{"compound": "Na2S", "space_group": "Pnma", "system": "compare: structure", "method": "PBE against the same structure", "PBE energy relative to the lower-energy structure reported in the trial [meV/atom]": 39}
{"compound": "alpha-NaOH", "space_group": "Cmcm", "system": "compare: structure", "method": "PBE against the same structure", "PBE energy relative to the lower-energy structure reported in the trial [meV/atom]": -7}
{"compound": "rhombohedral Y2O3", "space_group": "R-3c", "system": "compare: structure", "method": "PBE against the same structure", "PBE energy relative to the lower-energy structure reported in the trial [meV/atom]": 52}
{"compound": "Tb3ScS6", "space_group": "R3", "system": "compare: structure", "method": "PBE against the same structure", "PBE energy relative to the lower-energy structure reported in the trial [meV/atom]": 37}